Simulation summary

Within r2SCAN, thortveitite-type In2Si2O7 is found to have a maximum phonon wavenumber of 1214 1/cm, a highest long-wavelength LO phonon frequency ωLO of 1214 1/cm, a mean phonon frequency of 458 1/cm, a Debye temp. (from avg. phonon frequency) of 878 K, a largest phonon band gap of 146 1/cm and a zero-point vibrational energy of 85.2 meV per atom.
Within r2SCAN, G-phase Ti6Ni7Al16 is found to have a phonon free energy Fph(50 K) of 48 meV per atom, a phonon free energy Fph(100 K) of 47 meV per atom, a phonon free energy Fph(200 K) of 36 meV per atom, a phonon free energy Fph(298 K) of 17 meV per atom, a phonon free energy Fph(600 K) of -83 meV per atom and a phonon free energy Fph(1000 K) of -274 meV per atom.
Within r2SCAN, CaZn(AsO4)F (C2/c) (remark: has imaginary modes) is found to have a minimum phonon frequency (negative if imaginary) of -13 1/cm, a maximum phonon wavenumber of 871 1/cm and a highest long-wavelength LO phonon frequency ωLO of 870 1/cm.
Nb5Si3 (niobium silicide) (I4/mcm) was studied in r2SCAN, where its average linear CTE at 100 K equals 2.9 ppm/K, its average linear CTE at 200 K equals 5.1 ppm/K, its average linear CTE at 300 K equals 5.9 ppm/K, its average linear CTE at 400 K equals 6.3 ppm/K, its average linear CTE at 500 K equals 6.5 ppm/K and its average linear CTE at 700 K equals 6.6 ppm/K. In experiments on it, the linear thermal expansion coefficient is 7.3 10⁻⁶/K.
MnMoSe4 (manganese molybdenum selenide) (P-6m2) (at 300 K) was studied in r2SCAN+rVV10, where its cubic-to-harmonic force ratio in percent at classical thermal displacements equals 14, its percentage of the inverse lifetime of heat-carrying phonons due to four-phonon collisions equals 4 and its percentage contribution of tunneling to thermal conductivity equals 0.00.
Cu2HfTe3 (copper hafnium telluride) (C2/m) was studied in r2SCAN, where its per-axis rms displacement of Cu atoms from equilibrium at 298 K equals 0.118 Å, its per-axis rms displacement of Hf atoms from equilibrium at 298 K equals 0.090 Å and its per-axis rms displacement of Te atoms from equilibrium at 298 K equals 0.095 Å.
Within r2SCAN+rVV10, GaS (gallium sulfide) (P-6m2) (at 600 K) is found to have a Λ_median of heat-carrying phonons of 62 nm, a median phonon group velocity (heat-carrying modes) of 2.6 km/s and a median phonon lifetime (heat-carrying modes) of 20 ps.
Within HSE06 with spin–orbit coupling, MgHgSn2P4 (magnesium mercury tin phosphide) (I-4) is found to have a thermoelectric power of the undoped crystal at 900 K of -452 μV/K.
the Yb-Cu-Bi compound YbCuBi (P63mc) was studied in r2SCAN, where its pressure coefficient dω/dp of the highest optical phonon equals 4.5 cm-1/GPa, its mode gamma of the highest-energy phonon equals 1.70, its minimum Grüneisen coefficient of vibrational modes with wavenumbers of at least 50 cm-1 equals 1.1 and its bulk modulus equals 56 GPa.
Within r2SCAN and r2SCAN+rVV10, Sn2SeS3 (Pm) is found to have a clamped-ion dielectric permittivity ε(∞) of 7.27, a phonon contribution to the static permittivity of 6.69, an optical index n of 2.70, a linear birefringence of 0.470, a below-bandgap Fresnel reflectance of 0.211 and an electronic polarizability of 23.2 Å³ per formula unit.
Within HSE06 with spin–orbit coupling, hole carriers in BaCaTa2O7 (barium calcium tantalum oxide) (Immm) is found to have a S (900 K, doping 1e+18 cm⁻³) of 731 μV/K, a S (900 K, doping 1e+19 cm⁻³) of 533 μV/K, a S (900 K, doping 1e+20 cm⁻³) of 334 μV/K and a S (900 K, doping 1e+21 cm⁻³) of 141 μV/K.
RuO2F (Pnna) (at 300 K) was studied in r2SCAN, where its κph equals 9.7 W/mK, its phonon thermal conductivity of the isotopically pure crystal equals 9.9 W/mK, its κL at 100 nm grain size equals 6.3 W/mK, its phonon thermal diffusivity equals 4.1 mm²/s, its CV per unit volume equals 2.35 MJ/(m³ K) and its heat-capacity-weighted anharmonic linewidth (% of frequency) equals 1.4.